Simulation summary

monoclinic Zn6STe5 in Cm, #8 by Stillinger-Weber (force field) -> isotropic shear modulus μ (Hill approximation) 25.45 GPa, VRH-averaged elastic modulus E 67.77 GPa